formula & theory & remark & result \\
\hline
SiI$_2$(ads) → SiI(ads) + I(ads) on NiSi(111) with mixed Ni/Si termination & rev-vdW-DF2 & the saddle has no imaginary mode on a rigid slab; the surface itself rearranges; the barrier may be too low, as DFT didn't follow the whole path & length of the breaking I-Si bond in the transition state 3.82 Å; net atomic Bader charges summed over the adsorbate in the transition state -0.32 e; ZPE(TS) − ZPE(reactant state) 0.00 eV \\
transfer of one I atom from adsorbed cyclo[CH(SiI$_3$)CHCHCHCH] to the surface, giving cyclo[CH(SiI$_2$)CHCHCHCH]*, on the silicon-terminated (10$\bar{1}$2) facet of TaSi$_2$ & rev-vdW-DF2 & - & length of the breaking I-Si bond in the transition state 4.63 Å; magnitude of the TS imaginary frequency with the slab atoms held fixed 24 cm^-1; net atomic Bader charges summed over the adsorbate in the transition state -2.04 e; ZPE(TS) − ZPE(reactant state) -0.03 eV \\
SiHI$_2$(ads) → SiHI(ads) + I(ads) on hexagonal MoSi$_2$(10$\bar{1}$1) (Si termination) & rev-vdW-DF2 & the surface itself rearranges & length of the breaking I-Si bond in the transition state 2.90 Å; magnitude of the TS imaginary frequency with the slab atoms held fixed 84 cm^-1; net atomic Bader charges summed over the adsorbate in the transition state -0.38 e; ZPE(TS) − ZPE(reactant state) -0.01 eV \\
dissociation of cyclo[CH(SiI)CHCHCHCH]* into cyclo[CH(Si)CHCHCHCH]* and I* on the Si-terminated IrSi(011) surface (axes b < a < c) & rev-vdW-DF2 & - & length of the breaking I-Si bond in the transition state 5.42 Å; magnitude of the TS imaginary frequency with the slab atoms held fixed 34 cm^-1; net atomic Bader charges summed over the adsorbate in the transition state -0.61 e; ZPE(TS) − ZPE(reactant state) -0.03 eV \\
the reaction SiI3* → SiI2* + I* on Si-terminated C49-TiSi2(021) (axes a < c < b) & rev-vdW-DF2 & the surface itself rearranges; DFT didn't follow the whole path; the saddle is mainly another motion than the bond's breaking & length of the breaking I-Si bond in the transition state 2.61 Å; magnitude of the TS imaginary frequency with the slab atoms held fixed 15 cm^-1; net atomic Bader charges summed over the adsorbate in the transition state -0.61 e; ZPE(TS) − ZPE(reactant state) 0.00 eV \\
surface decomposition of SiI$_4$* to SiI$_3$* + I* on the Si termination of NiSi$_2$(111) & rev-vdW-DF2 & - & length of the breaking I-Si bond in the transition state 3.41 Å; magnitude of the TS imaginary frequency with the slab atoms held fixed 17 cm^-1; net atomic Bader charges summed over the adsorbate in the transition state -0.69 e; ZPE(TS) − ZPE(reactant state) 0.00 eV \\